SiH3(NMe2) adsorbed on bare α-MoO3(010), coverage 0.77 per nm², reacted: its Si on 2 O, rearranged, and in the adsorbate 1 Si-H bond opened and 1 N-H bond formed / RPBE-D3//r²SCAN+rVV10 (remark: not checked against measurements; electrons probably enter the slab's conduction band, so it's sensitive to the cell and method; other products may be lower) / ΔE_ads, reactive, from the gas phase (exothermic < 0) -2.25 eV
F2 adsorbed on Si(100)-(2×1), with one Cl on each dimer atom, coverage 0.85 per nm², reacted: split into 2 × F (on Si), 1 F-F bond opened / ωB97M-V//r²SCAN+rVV10 (remark: not checked against measurements; other products may be lower) / ΔE_ads, reactive, from the gas phase (exothermic < 0) -7.15 eV
SiMeCl3 adsorbed on bare Rh(111), coverage 1.01 per nm², reacted: split into SiCH3Cl2 (on Rh) and Cl (on Rh), 1 Si-Cl bond opened / r²SCAN+rVV10 (remark: this method missed its lab check; other products may be lower) / ΔE_ads, reactive, from the gas phase (exothermic < 0) -2.69 eV
O3 adsorbate on a clean bixbyite In2O3(111) slab, coverage 0.56 per nm², reacted: split into O2 (on In) and O (on In and O), 1 O-O bond opened / ωB97M-V//r²SCAN+rVV10 (remark: other products may be lower) / ΔE_ads, reactive, from the gas phase (exothermic < 0) -1.58 eV
Zr(NMe2)4 adsorbed on hydroxylated monoclinic HfO2(-111), with 2.3 terminal OH and 2.3 bridging OH per nm², coverage 0.76 per nm², reacted: split into ZrC6H18N3 (on Hf and O) and C2H7N (with H from the surface, unbound), 1 Zr-N bond opened / HSE06-D3//r²SCAN+rVV10 (remark: not checked against measurements; other products may be lower) / ΔE_ads, reactive, from the gas phase (exothermic < 0) -4.34 eV
PH3 adsorbate on the clean (110) surface of tantalum, coverage 0.81 per nm², reacted: split into P (on Ta) and 3 × H (on Ta), 3 P-H bonds opened / r²SCAN+rVV10 (remark: this method missed its lab check) / ΔE_ads, reactive, from the gas phase (exothermic < 0) -5.70 eV
Ta(NMe2)5 adsorbed on hydroxylated anatase TiO2(001), with 4.7 terminal OH per nm², coverage 0.78 per nm², reacted: TaC10H31N5 (with H from the surface, on O) / r²SCAN+rVV10 (remark: not checked against measurements; the real surface's reconstruction is left out; other products may be lower) / ΔE_ads, reactive, from the gas phase (exothermic < 0) -1.96 eV
distorted cubic TaN(100), bare, with adsorbed CF4, coverage 0.65 per nm², reacted: split into CF2 (on Ta) and 2 × F (on Ta), 2 C-F bonds opened / r²SCAN+rVV10 (remark: this method missed its lab check; the thin slab distorts; the surface is metastable, as it has a lower form; other products may be lower) / ΔE_ads, reactive, from the gas phase (exothermic < 0) -4.44 eV
HCl/amorphous InGaZnO4 adsorption system with a bare substrate, coverage 0.86 per nm², reacted: split into Cl (on Zn) and H (on O), 1 Cl-H bond opened / RPBE-D3//r²SCAN+rVV10 (remark: not checked against measurements; one small patch, and a learned potential made the glass; other products may be lower) / ΔE_ads, reactive, from the gas phase (exothermic < 0) -2.18 eV
AlMe2(OiPr) adsorbed on bare Si0.5Ge0.5(100), with buckled dimers (p(2×2)), coverage 0.82 per nm², reacted: split into AlC4H10O (on Ge and Si) and CH3 (on Si), 1 Al-C bond opened / rev-vdW-DF2//r²SCAN+rVV10 (remark: the same calculation in r2SCAN+rVV10 missed its lab check; one random arrangement of the alloy; counts from the monomer, though the vapour can be largely dimers; other products may be lower) / ΔE_ads, reactive, from the gas phase (exothermic < 0) -2.77 eV
SbH3 adsorbate on the clean (111) surface of copper, coverage 1.14 per nm², reacted: split into SbH2 (on Cu) and H (on Cu), 1 Sb-H bond opened / vdW-DF2 (remark: the same calculation in r2SCAN+rVV10 missed its lab check; other products may be lower) / ΔE_ads, reactive, from the gas phase (exothermic < 0) -0.71 eV
Ta(NtBu)(NEt2)3 adsorbed on bare monoclinic ZrO2(-111), coverage 0.56 per nm², reacted: split into TaC12H29N3 (on O and Zr) and C4H10N (on Zr), 1 Ta-N bond opened / HSE06-D3//r²SCAN+rVV10 (remark: not checked against measurements; other products may be lower) / ΔE_ads, reactive, from the gas phase (exothermic < 0) -3.37 eV
Al(NMe2)3 adsorbed on amorphous SiO2 with 4.1 OH per nm², coverage 0.69 per nm², reacted: AlC6H20N3 (with H2 from the surface, on O) / ωB97M-V//r²SCAN+rVV10 (remark: the same calculation in r2SCAN+rVV10 missed its lab check; one small patch, and a learned potential made the glass; counts from the monomer, though the vapour can be largely dimers; the surface is metastable, as it has a lower form; other products may be lower) / ΔE_ads, reactive, from the gas phase (exothermic < 0) -3.63 eV
adsorption structure of WF6 on bare, non-hydroxylated β-Si3N4(0001), coverage 0.67 per nm², reacted: split into WF4 (on N and Si) and 2 × F (on Si), 2 W-F bonds opened / RPBE-D3//r²SCAN+rVV10 (remark: not checked against measurements; the surface is metastable, as it has a lower form) / ΔE_ads, reactive, from the gas phase (exothermic < 0) -5.63 eV
H2O adsorbed on bare amorphous Al2O3, coverage 0.90 per nm², reacted: split into OH (on Al) and H (on O), 1 O-H bond opened / ωB97M-V//r²SCAN+rVV10 (remark: not checked against measurements; one small patch, and a learned potential made the glass; other products may be lower) / ΔE_ads, reactive, from the gas phase (exothermic < 0) -2.10 eV
NH3 adsorbed on GaN(0001), with OH on three in four of the top Ga atoms and H2O on the rest, coverage 0.95 per nm², reacted: NH4 (with H from the surface, unbound) / ωB97M-V//r²SCAN+rVV10 (remark: not checked against measurements; the slab has an unscreened polarization field; the surface is metastable, as it has a lower form; other products may be lower) / ΔE_ads, reactive, from the gas phase (exothermic < 0) -0.84 eV
SiMe3Cl adsorbed on Ge(100)-(2×1), with one OH and one H on each dimer, and every OH on the same side of the row, coverage 0.78 per nm², reacted: split into SiC3H9 (on O) and Cl (unbound), 1 Si-Cl bond opened / RPBE-D3//r²SCAN+rVV10 (remark: not checked against measurements; other products may be lower) / ΔE_ads, reactive, from the gas phase (exothermic < 0) -0.66 eV
HCl adsorbed on bare diamond(100), with symmetric dimers (2×1), coverage 0.99 per nm², reacted: split into Cl (on C) and H (on C), 1 Cl-H bond opened / ωB97M-V//r²SCAN+rVV10 (remark: the same calculation in r2SCAN+rVV10 missed its lab check; other products may be lower) / ΔE_ads, reactive, from the gas phase (exothermic < 0) -2.43 eV
EtOH adsorbed on bare AlN(10-10), coverage 1.08 per nm², reacted: split into C2H5O (on Al) and H (on N), 1 O-H bond opened / HSE06-D3//r²SCAN+rVV10 (remark: not checked against measurements; other products may be lower) / ΔE_ads, reactive, from the gas phase (exothermic < 0) -3.33 eV
AlMe3 adsorbed on bare rutile SnO2(110), coverage 0.78 per nm², reacted: split into AlCH3 (on O) and C2H6 (unbound), 2 Al-C bonds opened and 1 C-C bond formed / r²SCAN+rVV10 (remark: not checked against measurements; electrons probably enter the slab's conduction band, so it's sensitive to the cell and method; depends on the slab's thickness; counts from the monomer, though the vapour can be largely dimers; other products may be lower) / ΔE_ads, reactive, from the gas phase (exothermic < 0) -3.92 eV
pyridine adsorbed on Ir(111), with a quarter layer of O in fcc hollows (2×2), coverage 0.98 per nm², reacted: split into C5H4N (on Ir and O) and H (on Ir), 1 C-H bond opened / r²SCAN+rVV10 (remark: not checked against measurements; other products may be lower) / ΔE_ads, reactive, from the gas phase (exothermic < 0) -2.43 eV
BuSH adsorbed on bare β-Mo2N(001), coverage 0.69 per nm², reacted: split into C4H9S (on Mo) and H (on Mo), 1 S-H bond opened / r²SCAN+rVV10 (remark: this method missed its lab check; the surface is metastable, as it has a lower form; other products may be lower) / ΔE_ads, reactive, from the gas phase (exothermic < 0) -3.13 eV
CH3 on H-precovered Ru(0001) at one monolayer, H in fcc hollows, coverage 0.99 per nm², reacted: CH4 (with H from the surface, unbound) / r²SCAN+rVV10 (remark: not checked against measurements; other products may be lower) / ΔE_ads, reactive, from the gas phase (exothermic < 0) -1.94 eV
SiHMe3 adsorbed on bare β-Ga2O3(010), coverage 0.73 per nm², reacted: split into SiC3H9 (on O) and H (on Ga), 1 Si-H bond opened / RPBE-D3//r²SCAN+rVV10 (remark: not checked against measurements; the surface is metastable, as it has a lower form; other products may be lower) / ΔE_ads, reactive, from the gas phase (exothermic < 0) -2.81 eV